Simulation summary

Crystal  Symmetry  Case  Functional  Result
In3Pt6Ca13Ba2  C2/m  -  r²SCAN  surface energy of the lowest termination of the easiest face 0.44 J/m²; work function of the lowest termination of the easiest face 2.01 eV
La9BaGe2S8  Pmma  -  r²SCAN  surface energy of the lowest termination of the easiest face 0.31 J/m²; work function of the lowest termination of the easiest face 1.20 eV
BaLa9As8SeS  Cm  -  r²SCAN+rVV10  surface energy of the lowest termination of the easiest face 1.23 J/m²; work function of the lowest termination of the easiest face 2.88 eV
Cu3CsS2  P-3m1  -  r²SCAN+rVV10  surface energy of the lowest termination of the easiest face 0.34 J/m²
Ta3S2  Aem2  -  r²SCAN  surface energy of the lowest termination of the easiest face 0.22 J/m²; work function of the lowest termination of the easiest face 4.91 eV
Ti2CO  P4/mmm  -  r²SCAN  surface energy of the lowest termination of the easiest face 1.37 J/m²; work function of the lowest termination of the easiest face 3.19 eV
Ac5BaSb2Te3S  P4/mmm  -  r²SCAN+rVV10  surface energy of the lowest termination of the easiest face 0.66 J/m²; work function of the lowest termination of the easiest face 1.21 eV
HfY2CaCON2  P4/nmm  -  r²SCAN  surface energy of the lowest termination of the easiest face 0.71 J/m²; work function of the lowest termination of the easiest face 1.29 eV
Hf12SrS8  P2/m  -  r²SCAN  surface energy of the lowest termination of the easiest face 0.70 J/m²; work function of the lowest termination of the easiest face 1.32 eV
Hf18SrC4N17  C2/m  -  r²SCAN  surface energy of the lowest termination of the easiest face 0.74 J/m²
Hf4KRbSb4ON  P4/mmm  -  r²SCAN  surface energy of the lowest termination of the easiest face 0.14 J/m²; work function of the lowest termination of the easiest face 1.36 eV
BaPt3Sb2  P-3m1  -  r²SCAN  surface energy of the lowest termination of the easiest face 0.57 J/m²; work function of the lowest termination of the easiest face 4.48 eV
IrFeSc4CsTe2  P4/mmm  -  GGA-PBEsol  surface energy of the lowest termination of the easiest face 0.16 J/m²; work function of the lowest termination of the easiest face 1.83 eV
Ni2BaP4  Cccm  -  r²SCAN  surface energy of the lowest termination of the easiest face 0.47 J/m²
La2Be31Si2  P-3  element: Si  r²SCAN  surface energy of the lowest termination of the easiest face 1.83 J/m²; work function of the lowest termination of the easiest face 5.39 eV; share of Si in the easiest face as seen from above 0.00 %
Sc3Al  P63/mmc  element: Al  r²SCAN  surface energy of the lowest termination of the easiest face 1.33 J/m²; work function of the lowest termination of the easiest face 3.78 eV; share of Al in the easiest face as seen from above 24 %
OsSc2ThBaGeN  P4/nmm  -  r²SCAN  surface energy of the lowest termination of the easiest face 0.21 J/m²; work function of the lowest termination of the easiest face 1.74 eV
Hg11Te12  P-42m  -  r²SCAN+rVV10  surface energy of the lowest termination of the easiest face 0.03 J/m²
TiRe4Si  Cmmm  element: Si  r²SCAN  surface energy of the lowest termination of the easiest face 2.17 J/m²; work function of the lowest termination of the easiest face 4.71 eV; share of Si in the easiest face as seen from above 45 %
Zr16BaC12O8  R-3m  -  r²SCAN  surface energy of the lowest termination of the easiest face 0.43 J/m²; work function of the lowest termination of the easiest face 1.52 eV
CsSc4SiTe4  R-3m  -  r²SCAN+rVV10  surface energy of the lowest termination of the easiest face 0.44 J/m²; work function of the lowest termination of the easiest face 1.97 eV
Sr2Hf3N5  R-3m  -  r²SCAN  surface energy of the lowest termination of the easiest face 1.03 J/m²; work function of the lowest termination of the easiest face 1.57 eV
Th3Y4KAs6Te2  P63/mmc  -  r²SCAN  surface energy of the lowest termination of the easiest face 0.48 J/m²; work function of the lowest termination of the easiest face 0.78 eV
Rh2Ru4Ta4TiCsSb6  P-3m1  -  optB86b-vdW  surface energy of the lowest termination of the easiest face 0.46 J/m²